Computed values

3C-silicon carbide (space group F4̄3m), arsenic atom occupying a silicon lattice site, defect charge +1, carrier-phonon scattering not included by PBEsol (partly with r²SCAN force constants) + T-matrix and Boltzmann transport (remark: the same calculation in r2SCAN missed its lab check on dopants that give free carriers; the defect's scattering is probably a little low; may not be converged in the phonon mesh) → lattice thermal conductivity at 300 K (1e17 defects/cm³) 482 W/(m K), lattice thermal conductivity at 300 K (1e18 defects/cm³) 473 W/(m K), lattice thermal conductivity at 300 K (1e19 defects/cm³) 410 W/(m K), lattice thermal conductivity at 300 K (1e20 defects/cm³) 247 W/(m K), lattice thermal conductivity at 300 K (1e21 defects/cm³) 105 W/(m K)